Simulation summary

We ran HSE06 with spin-orbit coupling where it matters, at 300 K on tetragonal double perovskite Sr2GaSbO6 and found that its density-of-states mass of the electrons in HSE06 is 0.29 mₑ.